According to r²SCAN, a Ga atom (bonded to 5 O; 2.82 Å from the defect) at an O vacancy with one H 2.7 Å away (charge -1; as H on metal; the missing O was bonded to 2 In and 2 Zn; the metals nearest to the vacant site are In at 1.7 Å, Zn at 1.9 Å, In at 2.0 Å, Zn at 2.7 Å and Ga at 3.6 Å) in amorphous In-Ga-Zn oxide (In:Ga:Zn = 5:1:6) (remark: not checked against measurements; a learned potential made the glass; it may ionize in a larger cell; metals trap two of the electrons, and in HSE06 such forms are almost never as stable as charge +1; without the cell's charged background, about 0.2 eV higher per unit of positive charge; with the core hole its sign may differ) has an initial-state contribution to the Ga 1s binding energy shift from the average over Ga atoms in the defect-free film of -0.34 eV and an initial-state gallium 1s core-electron binding energy minus that of the same atom without the defect of 0.00 eV.